DFT results

A (001) film of Co2CuAl (about 8 Å thick (on the ordered crystal's own axes), with In for the outermost Al) was studied in DFT-PBEsol, where its mean distance to the nearest neighbour equals 2.430 Å, its height between the outermost atoms equals 7.737 Å and its distance from a replaced site to the nearest atom of the rest of the film equals 2.592 Å.

The (110) surface of MoNi4 [I4/m] (8.1 Å film) was studied in WC (remark: doubtful: it includes the strain energy of another functional's geometry), where its surface energy equals 2.85 J/m².

The (110) surface of AgPb [Pm-3m] (10.4 Å film) was studied in DFT-r2SCAN, where its density of states within about 0.2 eV of the Fermi level equals 0.512 states/eV per atom.

ordered Mg0.125Cd0.875S0.5Te0.25Se0.25 [Pm, #6] was studied in DFT-PBEsol, where its electron effective mass equals 0.09 electron masses.

Within DFT-PBEsol, the (11-20) surface plane of ordered In0.5Al0.5As [P3m1, #156] (d_slab = 10.4 Å) is found to have a calculated smallest direct gap of 1.250 eV.

Within PBE+D3(BJ), an atomically thin sheet of bismuthinite (bismuth sulphide) (2 layers thick) is found to have an electron affinity of 4.15 eV.

Within DFT-PBEsol, the (11-20) surface plane of ordered Ta0.5Nb0.5C [P-6m2, #187] (d_slab = 7.6 Å) is found to have a work function of 3.88 eV.

Within DFT-PBE, La4S5O [Cm] is found to have a static dielectric constant of 20.2.

Within PET-OMat-S (machine-learned potential), the (110) surface of TaNbSe8 [P422] (8.3 Å film) is found to have a surface energy of 0.02 J/m².

Within DFT-PBEsol, a neutral titanium vacancy in Ti2Zr3Al [R32, #155] (simulation box of 24 atoms) is found to have a density of states within about 0.4 eV of the Fermi level of 1.291 states/eV per atom.

Within DFT-PBEsol, Ta5NbAs2P4 [Cm] is found to have a mean distance from Nb to its 6 nearest neighbours of 2.525 Å and a mean distance from Ta to its 6 nearest neighbours of 2.552 Å.

A film with its surfaces parallel to the (001) planes of sodium thallide (NaTl) (approximately 8 Å thick) was studied in revPBE+D3(BJ), where its calculated band gap equals 0.00 eV.

Ga3BP4 [P-43m, #215] was studied in DFT-PBEsol (remark: doubtful), where its static dielectric constant equals 12.8.

Na2CoSnO4 [C2/m] was studied in DFT-PBE, where its formation energy equals -1.41 eV per atom.

PbSiAs2 [R3m, #160] was studied in PET-OMat-S+D3(BJ) (machine-learned potential), where its elastic constant C11 equals 63.30 GPa, its elastic constant C12 equals 15.33 GPa, its elastic constant C13 equals 4.45 GPa, its elastic constant C33 equals 41.56 GPa and its elastic constant C44 equals -6.78 GPa.

wurtzite indium mononitride [P6_3mc, #186] was studied in DFT-PBEsol, where its lattice constant a equals 3.537 Å, its lattice constant c equals 5.714 Å, its density equals 6.911 g/cm³, its mean distance to the nearest neighbour equals 2.156 Å and its mean distance from In to its 4 nearest neighbours equals 2.158 Å. When it is measured, a = 3.533, c = 5.692 Å and the density is 6810 kg/m³, or 6.81 g/cm³ (wurtzite, 300 K).